Simulation summary

With DFT (r2SCAN), we obtain for substitutional Mg on Al sites at the Σ3 (111)[1-10] STGB in CsCl-structured NiAl (with 7.04 solute atoms per square nanometre) a shortest Mg-Ni distance of 2.66 Å, a shortest Mg-Al distance of 2.99 Å, a Bader charge of the Mg solute of 1.60 e and an expansion normal to the boundary, relative to the clean one of 0.22 Å.